Computed values

Formula & Space group & Case & Method & Remark & Result & experimental value \\
\hline
orthorhombic AlY$_4$Se$_2$ & Cmcm, No. 63 & (010) slab, t$_{film}$ = 13.2 Å & DFT (PBEsol) & - & surface energy γ 1.1 J m⁻² & - \\
hexagonal TaMo$_2$TiS$_8$ & P$\bar{6}$m2, No. 187 & - & hybrid DFT (HSE06) & - & average DOS within approximately ±0.4 eV of the Fermi level 0.209 states/eV per atom & - \\
TaW2 & I4/mmm & neutral N interstitial, 27-atom cell, W-rich & LAK & doubtful: it includes the strain energy of another functional's geometry & defect formation energy -1.2 eV & - \\
BaInAs & Pnma & (001) surface, 9.5 Å film & r2SCAN+SOC & - & average DOS within approximately ±0.2 eV of the Fermi level 0.206 states/eV per atom & - \\
tetragonal PdTiZr & P4/nmm, No. 129 & (100) slab, t$_{film}$ = 7.9 Å & DFT (LDA) & doubtful: the average over energy may be far from the value at the Fermi level itself, and can even change the other way & average DOS within approximately ±0.2 eV of the Fermi level 1.196 states/eV per atom & - \\
tetragonal caesium silver bismuth bromide & I4/mmm, No. 139 & Te incorporated on the Br sublattice, substituted fraction x = 1/18 & hybrid DFT (HSE06) & - & theoretical widest gap in the density of states around E$_F$ 0.936 eV; cell spin magnetic moment 0.981 Bohr magnetons; maximum local spin moment 0.408 Bohr magnetons & undoped Cs2AgBiBr6 (double perovskite, Fm-3m): band gap 1.95 eV (single crystal, indirect) \\
trigonal GaAgSc & P31m, No. 157 & Au incorporated on the Ag sublattice (next to 3 Ga and 6 Sc), substituted fraction x = 1/9 & hybrid DFT (HSE06) & - & ΔE$_{sub}$ -1.2 eV & - \\
Ni$_6$Sc$_2$Si & - & (0001) slab, around 11 Å in thickness, indices relative to the ordered structure's axes, outermost Ni exchanged for Pd & DFT (r2SCAN) & - & average DOS within approximately ±0.2 eV of the Fermi level 0.472 states/eV per atom & - \\
monoclinic Ga$_4$ZnMgO$_8$ & C2/m, No. 12 & neutral Mg-on-Ga antisite defect (4-fold site), 28-atom cell, chemical potentials of the pure elements & r2SCAN+D3(BJ)-ATM & doubtful: it includes the strain energy of another functional's geometry & defect formation energy 0.2 eV & - \\
monoclinic Ag$_2$Pt$_7$La$_3$ & C2/m, No. 12 & Au incorporated on the Ag sublattice, substituted fraction x = 1/6 & DFT (r2SCAN) & - & lattice parameter a 9.568 Å; b 5.525 Å; lattice parameter c 9.516 Å; mean distance between the dopant and its 6 nearest neighbours 2.775 Å; relative change in volume per atom 0.087 % & - \\
monoclinic ZnLaC & C2/m, No. 12 & - & hybrid DFT (HSE06) & - & average DOS within approximately ±0.4 eV of the Fermi level 0.568 states/eV per atom & - \\
hexagonal CrY$_3$BeS$_7$ & P6$_3$, No. 173 & neutral S-site vacancy (site 3 of 3), 24-atom simulation cell & SCAN0 & not the ground state & theoretical E$_{gap}$ (HOMO-LUMO) 2.491 eV; cell spin magnetic moment 8 Bohr magnetons; maximum local spin moment 3.698 Bohr magnetons & - \\
monoclinic Sn$_4$S$_3$SeTe$_4$ & Cm, No. 8 & neutral Sn-site vacancy (site 3 of 3), 48-atom simulation cell & DFT (PBEsol) & - & average DOS within approximately ±0.4 eV of the Fermi level 0.401 states/eV per atom & - \\
tetragonal La$_4$Ca$_3$ & I4/mmm, No. 139 & (101) slab, t$_{film}$ = 3.7 Å & hybrid DFT (HSE06) & doubtful: it includes the strain energy of another functional's geometry & surface energy γ 0.6 J m⁻² & - \\
tetragonal AuRb$_3$I$_2$ & I4/mmm, No. 139 & - & r2SCAN+D4 & - & CBM effective mass 0.60 m_0 & - \\
monoclinic NbTeSeI$_2$ & C2/m, No. 12 & nanosheet, 2-layer-thick film & DFT (r2SCAN) & - & ionization potential (IP) 5.0 eV & - \\
triclinic Ni$_4$PtPd$_3$Fe$_6$ & P1, No. 1 & - & DFT (r2SCAN) & - & theoretical energy band gap 0.0 eV & - \\
orthorhombic ordered Cd$_{0.5}$Zn$_{0.5}$O & Cmc2$_1$, No. 36 & (110) slab, t$_{film}$ = 9.1 Å & hybrid DFT (HSE06) & doubtful: the cells may differ in a second way, such as a distortion that only some of them made, so their differences needn't come from the stated change & theoretical energy band gap 1.8 eV & - \\
MgCd3Zn2S6 & P31m & (10-10) surface, 6.0 Å film & HSE12 & - & theoretical energy band gap 3.8 eV & - \\
orthorhombic ordered In$_{0.75}$Al$_{0.25}$As & Amm2, No. 38 & Mg incorporated on the In sublattice (site 1 of 2), substituted fraction x = 1/12 & r2SCAN+rVV10+SOC & doubtful: it includes the strain energy of another functional's geometry & ΔE$_{sub}$ 0.1 eV & - \\
tetragonal ordered InAs$_{0.875}$Sb$_{0.125}$ & I$\bar{4}$2m, No. 121 & neutral As-site vacancy (site 2 of 3), 32-atom cell, chemical potentials of the pure elements & hybrid DFT (HSE06) & doubtful: it includes the strain energy of another functional's geometry & defect formation energy 3.0 eV & - \\
tetragonal SnRhIrLaP & P4/nmm, No. 129 & - & vdW-DF2 & - & average DOS within approximately ±0.2 eV of the Fermi level 0.411 states/eV per atom & - \\
aluminate sodalite Al$_6$Cd$_4$O$_{12}$Te & - & neutral Cd-site vacancy, 46-atom simulation cell & DFT (PBEsol) & - & theoretical widest gap in the density of states around E$_F$ 2.202 eV; theoretical E$_{gap}$ (HOMO-LUMO) 0.000 eV & - \\
InTi$_2$N MAX phase & - & - & SevenNet-l3i5 (machine-learned potential) & - & volume 15 Å^3/atom & - \\
rhombohedral Gd$_4$Sr$_3$O$_9$ & R3, No. 146 & neutral Gd-site vacancy (site 2 of 4), 32-atom cell, chemical potentials of the pure elements & MACE-MPA-0 (machine-learned potential) & - & defect formation energy 10.2 eV & - \\
tetragonal barium metatantalate & P4/mmm, No. 123 & neutral O-site vacancy (2-fold site), 36-atom simulation cell & optB88-vdW & doubtful: the moment doesn't fit the electron count, so bands are partly filled on this k-mesh & cell spin magnetic moment 1.271 Bohr magnetons; maximum local spin moment 0.179 Bohr magnetons & - \\
tetragonal ordered ZrIn$_{0.5}$Al$_{0.5}$ & P4/mmm, No. 123 & Si incorporated on the Al sublattice, substituted fraction x = 1/8 & DFT (r2SCAN) & - & average DOS within approximately ±0.4 eV of the Fermi level 0.608 states/eV per atom & - \\
yttrium tribromide & - & neutral Br-site vacancy in a sheet, Br-rich limit, 32-atom supercell & DFT (PBEsol) & doubtful: the cell's symmetry or starting geometry may have kept it from a lower structure & defect formation energy 4.1 eV & - \\
calcium zirconium trioxide & - & (010) slab, film thickness ~10 Å, plane indexed on the ordered lattice & DFT (PBEsol) & - & conduction band minimum below the vacuum level 1.3 eV & - \\
CuGaOS & P21/c & (001) surface, 8.8 Å film & DFT (LDA) & - & conduction band minimum below the vacuum level 4.2 eV & - \\
hexagonal MoNb$_2$N$_3$ & P$\bar{6}$m2, No. 187 & - & DFT (PBEsol) & - & average DOS within approximately ±0.4 eV of the Fermi level 0.402 states/eV per atom & - \\
orthorhombic NaH$_3$O$_2$ & Pbca, No. 61 & neutral H-site vacancy (site 3 of 3), 48-atom cell, chemical potentials of the pure elements & rVV10 & - & defect formation energy 2.8 eV & - \\